Within MACE-MPA-0 (machine-learned potential), the Hf-Bi compound Hf$_5$Bi$_4$ (No. 87) is found to have a Hill-averaged shear modulus G$_H$ of 27.26 GPa, a Young's modulus (Voigt–Reuss–Hill average) of 69.50 GPa, an elastic tensor component C$_{11}$ of 82.87 GPa, an elastic tensor component C$_{12}$ of 49.50 GPa, an elastic tensor component C$_{13}$ of 36.54 GPa and an elastic tensor component C$_{33}$ of 62.34 GPa.
Within DFT-PBEsol, CaZnSb2 (I4/mmm) is found to have a lowest zone-center optical phonon frequency (negative if imaginary) of -43.98 1/cm.
Within DFT (r2SCAN), the V-Ni compound VNi (No. 141) is found to have a calculated bandgap energy of 0.00 eV.
the Ta-W-Co compound Ta$_2$W$_2$Co (No. 139) was studied in hybrid DFT (HSE06) (remark: not the ground state), where its elastic tensor component C$_{13}$ equals 167.8 GPa, its elastic tensor component C$_{33}$ equals 379.3 GPa, its elastic tensor component C$_{44}$ equals 118.4 GPa, its maximum local spin moment equals 1.932 μB, its isotropic Poisson ratio (VRH) equals 0.295 and its polycrystalline P-wave velocity equals 4.969 km s⁻¹.
Sb2O3 (P21/m) was studied in HSE06+D3(BJ), where its calculated minimum direct band gap equals 3.961 eV. Experimentally, Sb2O3 (orthorhombic, Pccn) has an optical gap of 3.3 eV.
NbTaSi$_3$C$_5$ (No. 156) (+2% uniaxial strain along [1-100]) was studied in BEEF-vdW, where its electronic density of states near the Fermi level (within about 0.2 eV) equals 0.343 states/eV per atom, its energy relative to the unstrained structure equals 4.983 meV per atom and its stress along the uniaxial loading direction (positive for tension) equals 6.748 GPa.
ordered Sn$_{0.2}$Si$_{0.8}$C (No. 156) was studied in GFN1-xTB (tight binding), where its hole effective mass m$_h$* harmonically averaged over directions equals 1.135 mₑ, its Hill-averaged shear modulus G$_H$ equals 121.8 GPa, its Young's modulus (Voigt–Reuss–Hill average) equals 303.5 GPa, its elastic tensor component C$_{11}$ equals 399.0 GPa and its elastic tensor component C$_{12}$ equals 123.8 GPa.
Within DFT-PBEsol, ScYC$_3$N$_6$ (No. 8) is found to have an optical transition energy (median) of 5.997 eV.